DFT (LDA) predicts that Ni4GeSi3 [Pm, No. 6] (+3.38% shear strain between [001] and [100]) has an electronic density of states near the Fermi level (within about 0.2 eV) of 0.299 states/eV per atom.
DFT-HSE06 predicts that a two-dimensional structure of Zr2SSe3 has a computed energy band gap of 1.09 eV.
DFT (LDA) predicts that wurtzite BeO [P63mc] (remark: doubtful: it includes the strain energy of another functional's geometry) has a ΔEf of -3.11 eV per atom. As measured, it has a formation enthalpy of -610.9 kJ/mol (298 K).
LAK gives Mo2Ru2CN3 [P3m1, No. 156] an electronic density of states near the Fermi level (within about 0.2 eV) of 0.786 states/eV per atom.